Computed values

According to r2SCAN shifted to the HSE06 gap, YAlO2S (space group P4mm) has a refractive index at long wavelengths of 2.05, an electronic permittivity of 4.22, a refractive index at 589 nm of 2.10, a birefringence at long wavelengths of 0.026, a birefringence at 589 nm of 0.029 and a Abbe number of 32.
According to r2SCAN shifted to the HSE06 gap, F₅NaPa (space group C2/c) has a refractive index at 589 nm (along b) of 1.43, a refractive index at 589 nm (along c) of 1.44 and a refractive index at 589 nm (perpendicular to the bc plane) of 1.45.
At the r2SCAN meta-GGA level, La2Cu3AuSn4 (space group P-4m2) shows a nearest neighbours (Cu–Sn) of 2.53 Å, a nearest neighbours (Au–Sn) of 2.70 Å and a nearest neighbours (La–Sn) of 3.43 Å.
At the r2SCAN meta-GGA level, Ba7Au4Zn (space group Cm) shows an electrons per atom (filled shells, Ba 5p) of 6.0, a band centre from the Fermi level (filled shells, Ba 5p) of -14.45 eV, an electrons per atom (filled shells, Au 5d) of 9.9, a band centre from the Fermi level (filled shells, Au 5d) of -4.69 eV, an electrons per atom (filled shells, Zn 3d) of 10 and a band centre from the Fermi level (filled shells, Zn 3d) of -7.43 eV.
According to r2SCAN meta-GGA, Pt₄Rh₇Ru (space group P-3m1) has a mean Bader basin volume (Ru) of 13.4 Å³, a mean Bader basin volume (Rh) of 13.7 Å³ and a mean Bader basin volume (Pt) of 15.4 Å³.
At the r2SCAN meta-GGA level, Ba₂HfO₄ (space group Pbam) shows an electrons per atom (filled shells, Ba 5p) of 5.9, a band centre from the valence band top (filled shells, Ba 5p) of -10.56 eV, an electrons per atom (filled shells, Hf 5d) of 1.7, a band centre from the valence band top (filled shells, Hf 5d) of -2.34 eV, an electrons per atom (filled shells, O 2p) of 5.2 and a band centre from the valence band top (filled shells, O 2p) of -1.43 eV.
According to GW (G0W0@r2SCAN), ClNa₃O₄W (space group P4/nmm) has a calculated least direct gap of 7.73 eV, a quasiparticle weight at valence top of 0.78, a quasiparticle weight at conduction bottom of 0.86, a calculated band gap with spin-orbit coupling of 7.70 eV and a calculated least direct gap with spin-orbit coupling of 7.72 eV.
According to r2SCAN meta-GGA, Pd₆PtTi (space group P4/mmm) has an elastic constant (C11) of 317 GPa, an elastic constant (C12) of 108 GPa, an elastic constant (C13) of 176 GPa, an elastic constant (C33) of 254 GPa, an elastic constant (C44) of 93.2 GPa and an elastic constant (C66) of 32.9 GPa.
At the r2SCAN meta-GGA level, PrFeGe3 (space group I4mm) shows a mean Bader basin volume (Pr) of 20.3 Å³, a mean Bader basin volume (Fe) of 13.9 Å³ and a mean Bader basin volume (Ge) of 20.0 Å³.
At the r2SCAN meta-GGA level, Rh₄Sb₃Sr₂Zn (space group P-4m2) shows a mean Bader basin volume (Sr) of 18.3 Å³, a mean Bader basin volume (Rh) of 22.2 Å³, a mean Bader basin volume (Zn) of 15.2 Å³ and a mean Bader basin volume (Sb) of 23.6 Å³.
According to r2SCAN meta-GGA, Li2TaO3 (space group C2/m) has a hole mass (along b) of 1.4 m_e, a hole mass (at 11° from the normal to the bc plane) of 1.4 m_e and a hole mass (at 11° from c) of 8.2 m_e.
At the r2SCAN+rVV10 level, AuBr₆InTl₂ (space group P1) shows a field gradient Vzz (In) of 5.80 ×10²¹ V/m², a field gradient's asymmetry (In) of 0.67, a quadrupole coupling size (In) of 108 MHz and a highest NQR line (In) of 17.4 MHz.